First-principles data

Crystal & Space group & System & Method & Remark & Result \\
\hline
SmThNF₄ & R3̄m, No. 166 & - & DFT-PBEsol & - & volume 14 Å³/atom \\
TaMoN & P4/nmm, No. 129 & neutral missing N atom (v(N)), N-rich regime & DFT (r2SCAN) & - & formation energy 3.4 eV \\
FeCoP₄ & P2/m, No. 10 & - & DFT (r2SCAN) & the magnetic order is undecided & total magnetic moment per atom 0.2 μB per atom \\
Rb₂KLaF₆ & P2₁/c, No. 14 & - & DFT (r2SCAN) & - & total magnetic moment per atom 0.0 μB per atom \\